Computed values

Formula & Case & Theory & Remark & Result \\
\hline
OH-terminated amorphous Al2O3 (7.2 OH nm⁻²) & reaction O-H* + WF6 → O-WF5* + HF at a full inhibitor layer of acetic acid (bound by AcOH + OH* → C2H3O2* + H2O; 5.4 per nm²), supercell area of 1.11 nm² & r2SCAN+rVV10 & an unconfirmed saddle; one patch of a glass that a learned potential made; the reference layer relaxed to a lower form; the slab has a lower form & interatomic distance between the reacting hydrogen and fluorine atoms at the transition state 1.10 angstrom; interatomic distance between the reacting tungsten and oxygen atoms at the transition state 1.92 angstrom; interatomic distance between the reacting oxygen and hydrogen atoms at the transition state 1.31 angstrom; interatomic distance between the reacting tungsten and fluorine atoms at the transition state 2.16 angstrom \\
bare TiN(100) & reaction [C6H5N]H* + WF6 → [C6H5N]WF5* + HF at a full inhibitor layer of aniline (bound by aniline → C6H6N* + ½ H2; 4.5 per nm²), less one molecule per cell,, 1.78 nm² cell & r2SCAN+rVV10 & - & interatomic distance between the reacting hydrogen and fluorine atoms at the transition state 1.01 angstrom; interatomic distance between the reacting tungsten and nitrogen atoms at the transition state 1.99 angstrom; interatomic distance between the reacting nitrogen and hydrogen atoms at the transition state 1.51 angstrom; interatomic distance between the reacting tungsten and fluorine atoms at the transition state 2.48 angstrom \\
amorphous Si3N4 surface with 4.3 NH2 nm⁻² and 4.3 NH nm⁻² & reaction N-H* + WF6 → N-WF5* + HF at a full inhibitor layer of acetic acid (bound by AcOH + NH2* → C2H3O2* + NH3; 4.3 per nm²), supercell area of 1.16 nm² & r2SCAN+rVV10 & one patch of a glass that a learned potential made; the slab has a lower form & interatomic distance between the reacting hydrogen and fluorine atoms at the transition state 1.08 angstrom; interatomic distance between the reacting tungsten and nitrogen atoms at the transition state 2.01 angstrom; interatomic distance between the reacting nitrogen and hydrogen atoms at the transition state 1.39 angstrom; interatomic distance between the reacting tungsten and fluorine atoms at the transition state 2.28 angstrom \\
amorphous SiO2 with 4.1 OH per nm² & reaction O-H* + WF6 → O-WF5* + HF at a full inhibitor layer of acetic acid (bound by AcOH + OH* → C2H3O2* + H2O; 3.4 per nm²), 1.45 nm² cell & r2SCAN+rVV10 & one patch of a glass that a learned potential made; the slab has a lower form & interatomic distance between the reacting hydrogen and fluorine atoms at the transition state 1.07 angstrom; interatomic distance between the reacting tungsten and oxygen atoms at the transition state 2.07 angstrom; interatomic distance between the reacting oxygen and hydrogen atoms at the transition state 1.29 angstrom; interatomic distance between the reacting tungsten and fluorine atoms at the transition state 2.19 angstrom \\